Calculated properties

Compound; Space group; Case; Functional; Result; experiment
rhombohedral Y₃ScFe₈; R3m; -; r2SCAN; formation energy per atom 0.00 eV/atom; -
rhombohedral LiPtF₆; R-3; -; r2SCAN; "size of the spin moment per platinum atom with spin-orbit interaction included 0.21 Bohr magnetons; net spin moment with SOC 0.52 μB per formula unit"; -
trigonal Cs₃TlTe₂O₈; P-3m1; -; r2SCAN shifted to the HSE06 gap; "energy at which direct absorption first reaches 1 per micrometre 4.38 eV; calculated absorption threshold measured from the band-gap energy 0.48 eV; energy at which direct absorption first reaches 10 per micrometre 4.42 eV; α at 589 nm (direct transitions only) 0.00 per μm; ideal PCE at 0.5 μm absorber thickness (direct transitions only) 0.0 %"; -
tetragonal EuPd₂Sn₂; P4/nmm; 151Eu Mössbauer resonance; r2SCAN; "europium isomer shift referenced to EuF₃ -10.6 mm/s; e²qQ for Eu 3.80 mm/s; electric field gradient Vzz at Eu 3.03 ×10²¹ V/m²; EFG asymmetry parameter η at the Eu site 0.06"; -
tetragonal CaRh₄In₃; P4/mmm; -; r2SCAN; "hyperbolic bandwidth 0.00 eV; ⟨ε2^inter⟩ (800–2500 nm) 27"; -
triclinic C₁₆H₂₄CdN₈O₈; P-1; -; r2SCAN+rVV10 shifted to the HSE06 gap; "energy at which direct absorption first reaches 1 per micrometre 4.07 eV; calculated absorption threshold measured from the band-gap energy 0.11 eV; energy at which direct absorption first reaches 10 per micrometre 4.23 eV; α at 589 nm (direct transitions only) 0.00 per μm; ideal PCE at 0.5 μm absorber thickness (direct transitions only) 0.0 %"; -
orthorhombic NbMnB₄; Pbam; -; r2SCAN; "nearest-neighbour B–B distance 1.66 Å; dNN(Mn–B) 2.14 Å; dNN(Nb–B) 2.43 Å"; -
α-rhenium dioxide; -; -; r2SCAN; "G-modulus 122 GPa; elastic modulus 312 GPa; Poisson coefficient 0.27; mass density 11.1 g/cm^3; inverse volume compressibility 225 GPa; Ranganathan–Ostoja-Starzewski anisotropy index 2.8"; density 11.4 g/cm³ (distorted rutile)
Na2PbF6; P42/mnm; -; r2SCAN; "average QTAIM atomic volume of Na 8.2 Å^3; average QTAIM atomic volume of Pb 13.1 Å^3; average QTAIM atomic volume of F 17.5 Å^3"; -
tetragonal VInSn₄; P4/mcc; -; r2SCAN + spin-orbit coupling; "V orbital moment for magnetization along the c axis -0.040 Bohr magnetons; local orbital moment on V for spin quantisation along the a axis -0.042 Bohr magnetons"; -
trigonal CaLaNi₂P₂; P-3m1; -; r2SCAN; "bare intraband plasma frequency ħω_p 3.61 eV; minimum unscreened plasma energy over polarizations 0.73 eV; lowest plasmon energy 14.85 eV; solar energy absorption of an opaque layer 52 %; T_vis of a 10 nm film 37 %; hyperbolic bandwidth 0.13 eV"; -
trigonal Y₂In₂SeS₃; P3m1; -; r2SCAN+rVV10; "Y 4d orbital occupancy per atom 1.8; In 5s orbital occupancy per atom 1.8; VBM-referenced center of mass of the occupied In 5s partial DOS -3.42 eV; In 5p orbital occupancy per atom 0.9; Se 4p orbital occupancy per atom 4.6; VBM-referenced center of mass of the occupied Se 4p partial DOS -2.88 eV"; -